First-principles data

Q: What does DFT-PBEsol give for monoclinic Ga3AlN3As (Cm) (remark: doubtful: it relaxed to a cell whose proportions differ from the given one's by over 8%)?
A: The D(E) averaged from about 0.4 eV below to about 0.4 eV above EF is 0.053 states/eV per atom.

Q: What does DFT (LDA) give for neutral Hf_{Rh} in hexagonal Hf3Rh2Al3 (P-62m) (24-atom supercell)?
A: The D(E) averaged from about 0.4 eV below to about 0.4 eV above EF is 0.579 states/eV per atom.

Task: estimate the DFT-HSE06 result for Re_{Co} (12-fold site) in hexagonal Co2Al5 (P63/mmc) (sublattice concentration 1/8).
Answer: D(E) averaged from about 0.4 eV below to about 0.4 eV above EF 0.269 states/eV per atom

Task: estimate the DFT-PBEsol result for Ge_{Bi} (next to 4 Au and 6 Sb) in monoclinic In3Au4Sb3Bi2 (Cm) (sublattice concentration 1/6).
Answer: D(E) averaged from about 0.4 eV below to about 0.4 eV above EF 0.373 states/eV per atom

Task: estimate the DFT-r2SCAN result for Ag_{Cu} (7-fold site) in rhombohedral Sc3Cu7Zn2 (R-3m) (doped with 4.76% silver).
Answer: D(E) averaged from about 0.4 eV below to about 0.4 eV above EF 0.616 states/eV per atom

Q: What does DFT-PBEsol give for neutral V_{Nb} (site 5 of 5) in tetragonal Nb14ZnSn (P4/mmm) (32-atom supercell)?
A: The D(E) averaged from about 0.4 eV below to about 0.4 eV above EF is 1.033 states/eV per atom.

Q: What does DFT-r2SCAN give for Te_{As} (next to 3 B and 1 In) in monoclinic InB5P3As3 (Cm) (sublattice concentration 1/9)?
A: The D(E) averaged from about 0.4 eV below to about 0.4 eV above EF is 0.173 states/eV per atom.

Task: estimate the DFT-HSE06 result for Pt substituting for Ti in TiPdGe (P31m) (1 in 9).
Answer: D(E) averaged from about 0.4 eV below to about 0.4 eV above EF 0.447 states/eV per atom

Task: estimate the DFT-r2SCAN result for neutral W_{i} in monoclinic WSn3S5Se3 (Cm) (24-atom supercell).
Answer: D(E) averaged from about 0.4 eV below to about 0.4 eV above EF 0.303 states/eV per atom

Q: What does r2SCAN+rVV10 give for neutral V_{Ni} (next to 6 Cu, 2 Ni and 4 Sn) in orthorhombic Ni3Cu3Sn2 (Pmmm) (32-atom supercell)?
A: The D(E) averaged from about 0.4 eV below to about 0.4 eV above EF is 0.478 states/eV per atom.

Q: What does r2SCAN+SOC give for rhombohedral Zr2TiMoC4 (R3m)?
A: The D(E) averaged from about 0.4 eV below to about 0.4 eV above EF is 0.260 states/eV per atom.

Task: estimate the AM05 result for monoclinic Co3GaAl2In (C2/m).
Answer: D(E) averaged from about 0.4 eV below to about 0.4 eV above EF 0.597 states/eV per atom, spin polarisation in the vicinity of the Fermi level 0.08 % and largest local spin magnetic moment μ_spin 0.292 μB

Q: What does optB88-vdW give for I substituting for S (site 4 of 4) in TaPt3S4Se4 (P3m1) (1 in 12)?
A: The D(E) averaged from about 0.4 eV below to about 0.4 eV above EF is 0.220 states/eV per atom.

Task: estimate the DFT-HSE06 result for neutral V_{Ag} in orthorhombic Mg5AgZn2 (Fmmm) (32-atom supercell).
Answer: D(E) averaged from about 0.4 eV below to about 0.4 eV above EF 0.288 states/eV per atom

Q: What does BEEF-vdW give for neutral Cu_{Mg} in orthorhombic Mg2Pd3Cu3 (Pmmm) (32-atom supercell)?
A: The D(E) averaged from about 0.4 eV below to about 0.4 eV above EF is 0.271 states/eV per atom.

Task: estimate the r2SCAN+rVV10 result for Bi substituting for Sn in Mg3RuPd2Sn3 (P-62m) (1 in 9).
Answer: D(E) averaged from about 0.4 eV below to about 0.4 eV above EF 0.382 states/eV per atom

Q: What does DFT-HSE06 give for neutral Mg_{Zn} in hexagonal Mg2Cu3Zn (P63/mmc) (36-atom supercell)?
A: The D(E) averaged from about 0.4 eV below to about 0.4 eV above EF is 0.288 states/eV per atom.

Task: estimate the OFR2 result for neutral V_{Mo} (site 1 of 2) in tetragonal NbMo5Pt2 (P-4m2) (32-atom supercell).
Answer: D(E) averaged from about 0.4 eV below to about 0.4 eV above EF 1.044 states/eV per atom

Task: estimate the DFT-PBEsol result for tetragonal TiMo5N6 (I4/mmm).
Answer: D(E) averaged from about 0.4 eV below to about 0.4 eV above EF 0.340 states/eV per atom and mixing enthalpy with respect to Pm-3m MoN and Pm-3m TiN -32.86 meV per atom

Task: estimate the DFT-PBEsol result for monoclinic CuPd5In2SnSb (Pm).
Answer: D(E) averaged from about 0.4 eV below to about 0.4 eV above EF 0.415 states/eV per atom and mixing enthalpy with respect to Pmm2 Cu6In2SnSb and Pmm2 Pd6In2SnSb -19.44 meV per atom

Q: What does DFT-PBEsol give for the (001) surface of Sr2Pd (Pnma) (9.6 Å film)?
A: The D(E) averaged from about 0.4 eV below to about 0.4 eV above EF is 0.634 states/eV per atom.

Task: estimate the HSE12 result for neutral V_{Se} (site 2 of 2) in trigonal Sn4S3Se2Te3 (P3m1) (36-atom supercell).
Answer: D(E) averaged from about 0.4 eV below to about 0.4 eV above EF 0.104 states/eV per atom

Task: estimate the r2SCAN+D3(BJ) result for tetragonal tin monoxide.
Answer: D(E) averaged from about 0.4 eV below to about 0.4 eV above EF 0.033 states/eV per atom

Task: estimate the DFT-PBEsol result for neutral V_{Bi} in cubic Hf6PtBi (Pm-3) (32-atom supercell).
Answer: D(E) averaged from about 0.4 eV below to about 0.4 eV above EF 0.950 states/eV per atom

Q: What does TM give for Lu substituting for Zr in HfZrTi2Si8 (Pmm2) (1 in 4)?
A: The D(E) averaged from about 0.4 eV below to about 0.4 eV above EF is 0.258 states/eV per atom.

Q: What does r2SCAN+rVV10 give for Cr_{W} in triclinic WTi2VC4 (P-1) (sublattice concentration 1/4)?
A: The D(E) averaged from about 0.4 eV below to about 0.4 eV above EF is 0.355 states/eV per atom, the spin polarisation in the vicinity of the Fermi level is -4.67 %, the total magnetic moment per cell is 1.696 μB and the largest local spin magnetic moment μ_spin is 1.956 μB.

Q: What does HISS give for β-MoB2 (R-3m)?
A: The D(E) averaged from about 0.4 eV below to about 0.4 eV above EF is 0.234 states/eV per atom.

Q: What does DFT-r2SCAN give for Zn_{Fe} (next to 3 Co, 7 Fe and 4 Ga) in rhombohedral Fe4CoGa2 (R-3m) (sublattice concentration 1/16)?
A: The D(E) averaged from about 0.4 eV below to about 0.4 eV above EF is 0.593 states/eV per atom, the spin polarisation in the vicinity of the Fermi level is -43.37 %, the total magnetic moment per cell is 43.65 μB and the largest local spin magnetic moment μ_spin is 2.749 μB.

Task: estimate the DFT-r2SCAN result for In_{Ru} in tetragonal RuCoNi2Al4 (P4/mmm) (sublattice concentration 1/4).
Answer: D(E) averaged from about 0.4 eV below to about 0.4 eV above EF 0.359 states/eV per atom, spin polarisation in the vicinity of the Fermi level -0.25 %, total magnetic moment per cell 4.891 μB and largest local spin magnetic moment μ_spin 1.086 μB

Task: estimate the DFT-HSE06 result for Hf_{Pd} in B2 PdAl (doped with 12.5% hafnium).
Answer: D(E) averaged from about 0.4 eV below to about 0.4 eV above EF 0.247 states/eV per atom

Task: estimate the BEEF-vdW result for Ca2MgAu3Al4 (C222).
Answer: D(E) averaged from about 0.4 eV below to about 0.4 eV above EF 0.493 states/eV per atom

Q: What does DFT-HSE06 give for neutral Ti_{Pt} in monoclinic Ti3PtSi4 (Pm) (32-atom supercell)?
A: The D(E) averaged from about 0.4 eV below to about 0.4 eV above EF is 0.405 states/eV per atom.